Computed values

At the r2SCAN level, Al2GaBAs4 in Cm, No. 8 (uniaxial strain ε = +1.6% along [100]) shows a volume of 20.6 Å³/atom.
According to PBE, Fe21Sc2B6 in Fm-3m, No. 225 has a volume of 10.6 Å³/atom.